DFT results

transition-state theory on r2SCAN+rVV10 predicts that the reaction Mo(CO)5* + H2 → Mo(CO)4(H2)* + CO on OH-terminated amorphous HfO₂ (6.7 groups/nm²) with Mo(CO)₅* from Mo(CO)₆ adsorption (CO given off as the byproduct) (1.19 nm² cell, gas at 10 Pa) (remark: not checked against measurements; one patch of a glass that a learned potential made) has a Arrhenius activation energy of desorption of the gaseous product (250 °C) of 0.29 eV, a log10 of the prefactor of desorption of the gaseous product in s⁻¹ (250 °C) of 14.4 and a log10 of the rate constant of desorption of the gaseous product in s⁻¹ (250 °C) of 11.7.

transition-state theory on rev-vdW-DF2//r2SCAN+rVV10 gives the reaction [C4H9S]* + MoO2(acac)2 → acac* + [C4H9S]MoO2(acac) (MoO2(acac)2 = bis(acetylacetonato)dioxomolybdenum) at a full inhibitor layer of butanethiol (bound by BuSH → C4H9S* + ½ H2; 5.6 per nm²) on clean TiN (100) facet (supercell area 1.78 nm², p$_{gas}$ = 10 Pa) (remark: not checked against measurements; from a constrained structure, not a true saddle; its electronic state is in doubt; the reference layer relaxed to a lower form; with estimated vibrations) a log10 of the rate constant of the reaction from the adsorbed state in s⁻¹ (250 °C) of -57.8.

transition-state theory on rev-vdW-DF2//r2SCAN+rVV10 predicts that the reaction [C6H5O]* + MoO2Cl2 → Cl* + [C6H5O]MoO2Cl at a full inhibitor layer of phenol (bound by phenol + OH* → C6H5O* + H2O; 4.1 per nm²) on a-SiO$_{2}$ with a surface OH coverage of 4.1 per nm² (supercell area 1.45 nm², p$_{gas}$ = 10 Pa) (remark: not checked against measurements; one patch of a glass that a learned potential made; the slab has a lower form; with estimated vibrations) has a log10 of the net rate per site in s⁻¹, ignoring competing reactions (250 °C) of -18.5, a log10 of the net rate per site in s⁻¹, ignoring competing reactions (400 °C) of -14.4 and a log10 of the net rate per site in s⁻¹, ignoring competing reactions (550 °C) of -11.8.